Simulation summary

* rhombohedral ZnAlPSe in No. 160: Boltzmann equation in r2SCAN+rVV10 share of the lattice thermal conductivity that is tunnelling between modes at 300 K by the Boltzmann equation in r2SCAN 0.00 %, ratio of the best direction's lattice thermal conductivity to the worst's at 300 K by the Boltzmann equation in r2SCAN 1.30, lattice thermal conductivity in its worst direction at 300 K by the Boltzmann equation in r2SCAN 20.96 W/(m K), mean width of the phonons, as a share of their frequency, at 300 K by the Boltzmann equation in r2SCAN 0.70 %, mean lattice thermal conductivity at 300 K by the Boltzmann equation in r2SCAN 25.13 W/(m K)